First-principles data

When SnSrBa (F4̄3m, #216) is calculated with DFT (r2SCAN) (remark: without LO-TO splitting), the top optical phonon is 101 cm-1.
When B₃N₂As (I4̄m2, #119) (+1.5% [110] uniaxial strain) is calculated with DFT (r2SCAN) (remark: without LO-TO splitting), the top optical phonon is 1000 cm-1.